DFT results

We ran PET-OMat-S (machine-learned potential) on IrNi4 in I4/m and found that its ΔH_f is 0.00 eV per atom.
When OsKOBr4 in C2/m is calculated with rVV10, the ΔH_f is -1.09 eV per atom.
We ran PET-OMat-S (machine-learned potential) on Rh2TbB2C in I4/mmm and found that its ΔH_f is -0.62 eV per atom.
We ran DFT (r2SCAN) on Al4GaInN2P4 in Cm and found that its ΔH_f is -0.68 eV per atom.
We ran hybrid DFT (HSE06) on Mg3ZnGa4 in Immm (remark: doubtful: it includes the strain energy of another functional's geometry) and found that its ΔH_f is -0.05 eV per atom.
When MoCo2Si3 in R3m is calculated with MACE-MPA-0 (machine-learned potential), the ΔH_f is -0.30 eV per atom.
We ran DFT (r2SCAN) on chalcopyrite InCuTe2 and found that its ΔH_f is -0.37 eV per atom. As measured, InCuTe2 (I-42d) has a formation enthalpy of -107.1 kJ/mol.
When PdPS in P2_13 is calculated with hybrid DFT (HSE06) (remark: doubtful: it includes the strain energy of another functional's geometry), the ΔH_f is -0.40 eV per atom.